Crystal; Symmetry; System; Theory; Remark; Result
Zr3FeIr2ZnAl2; Amm2; -; r2SCAN meta-GGA; -; calculated E_g (with SOC) 0.00 eV
IrPt3Sn4; P2/m, #10; -; r2SCAN meta-GGA; -; "average QTAIM atomic volume of Ir 21.9 Å³; average QTAIM atomic volume of Pt 22.2 Å³; average QTAIM atomic volume of Sn 18.1 Å³"
Bi2MgMnO6; R3; -; r²SCAN+U; -; "shear elastic modulus 60.6 GPa; Young modulus 155 GPa; Poisson's ratio ν 0.27; mass per unit volume 8.24 g/cm3; bulk modulus (K) 111 GPa; universal anisotropy 0.52"
Rb3Pm3ZrS8; R-3m, #166; -; r²SCAN+rVV10; 4f levels left out; "ΔE_hull 18 meV/atom; mass per unit volume 3.92 g/cm3"
Hf3Mn8Al; P3m1; -; r2SCAN meta-GGA; -; "⟨q_Bader⟩(Hf) 1.19 e; ⟨q_Bader⟩(Mn) -0.49 e; ⟨q_Bader⟩(Al) 0.35 e"
Zn2Sc2O5; R3m, #160; -; GW (G0W0 from r²SCAN); -; "calculated lowest direct bandgap 4.68 eV; QP weight at the VBM 0.77; Z factor at the conduction band edge 0.83; calculated E_g (with SOC) 4.67 eV; calculated spin-orbit-corrected direct band-gap energy 4.67 eV"
RbTlUBr6; P-31c; -; r²SCAN+U; -; net spin moment 0.22 Bohr magnetons per atom
Rb2Pd2NpSe4; C2/m, #12; -; HSE06 hybrid DFT; -; calculated E_gap 0.00 eV
Cu3Te2Se; Imm2; -; r2SCAN meta-GGA; -; "C44 16.5 GPa; C55 18.6 GPa; C66 6.4 GPa"
CuAuSn6; C2/m; -; r2SCAN meta-GGA; -; "average QTAIM atomic volume of Cu 16.8 Å³; average QTAIM atomic volume of Au 26.7 Å³; average QTAIM atomic volume of Sn 27.8 Å³"
Li2AgBiF6; R3, #146; -; r²SCAN shifted to the HSE06 gap; -; "refractive index perpendicular to the c axis at 589 nm 1.71; index of refraction along c at a wavelength of 589 nm 1.69"
C26H36N2O4; P-1, #2; -; r²SCAN+rVV10; -; "ΔE_hull 149 meV/atom; cohesive energy E_c 4.68 eV atom⁻¹; mass per unit volume 1.32 g/cm3"
LiIrB; Fddd; 193Ir Mössbauer spectrum; r2SCAN meta-GGA; -; δ_IS (Ir, rel. to Ir metal) 0.89 mm/s
ZrTaC; C2/m, #12; -; r2SCAN meta-GGA; -; ΔE_f -0.66 eV atom⁻¹
Ba2PuPoO6; C2/m, #12; -; HSE06 hybrid DFT; -; calculated E_gap 2.52 eV
Ni7Sb3; C2/m, #12; -; r2SCAN meta-GGA; -; "⟨q_Bader⟩(Ni) -0.11 e; ⟨q_Bader⟩(Sb) 0.25 e"